## clean monoclinic HfO$_{2}$($\bar{1}$11) substrate after SiI$_{4}$ adsorption, coverage 0.76 per nm², reacted: split into SiI3 (on Hf and O) and I (on Hf), 1 I-Si bond opened
HSE06-D3//r²SCAN+rVV10 results
remark: not checked against measurements; other products may be lower
adsorption energy with surface reaction, referenced to the gas-phase molecule (exothermic negative): -3.82 eV

## α-cristobalite SiO$_{2}$(101) with an F coverage of 4.9 nm⁻², etch step (*O)SiF3 + F(g) → *O• + SiF4(g) (F• breaking the last Si-O back bond, from the Si side; once the site has reacted with 2 HF), 1.63 nm² supercell
transition-state theory on RPBE//r²SCAN+rVV10 results
remark: r2SCAN+rVV10 missed its lab check on barriers; a barrierless path may exist; semilocal DFT tends to lower or remove radicals' barriers
log10 r (r in s⁻¹ per free site) from the gas phase at 1 Torr, 25 °C: 2.8
log10 r (r in s⁻¹ per free site) from the gas phase at 1 Torr, 250 °C: 3.4
log10 r (r in s⁻¹ per free site) from the gas phase at 1 Torr, 600 °C: 3.7